Computed values

CoRu2Si6 (P-3m1) (lattice parameters set to CoNi2Si6 values) was studied in GGA-PBE, where its density of states within about 0.2 eV of the Fermi level equals 0.390 states/eV per atom.

Within RPBE, Mn2PtNi (P4/mmm) (remark: not the ground state; doubtful: it relaxed to a cell whose proportions differ from the given one's by over 8%) is found to have a volume of 14.4 Å³/atom.

SnGe3S4 (C2/m) (-2% biaxial strain in the (001) plane) was studied in GGA-PBEsol, where its volume equals 19.7 Å³/atom.

K2LiFeH6 (P4/mmm) was studied in GGA-PBE, where its net moment equals 0.24 μB/atom.

Within GGA-PBEsol, palladium monosilicide (Pnma) (lattice parameters set to NiSi values) is found to have a mean distance to the nearest neighbour of 2.307 Å and a mean distance from the Pd site to its 10 nearest neighbours of 2.465 Å.

Within GFN1-xTB (tight binding), α-silicon nitride (P31c) (uniaxially strained by -1.5% along [11-20], zero transverse strain) (remark: doubtful) is found to have a hole mass (harmonic mean over directions) of 2.468 m_e.

ZrTaNb2N4 (P3m1) ((0001) in-plane biaxial strain of +1.2%) was studied in r²SCAN, where its density of states within about 0.2 eV of the Fermi level equals 0.236 states/eV per atom, its energy relative to the unstrained cell equals 6.819 meV/atom and its mean in-plane stress, positive in tension equals 8.255 GPa.

BaGe (P63/mmc) (started as NiAs type) was studied in LDA, where its energy of formation equals -0.09 eV/atom.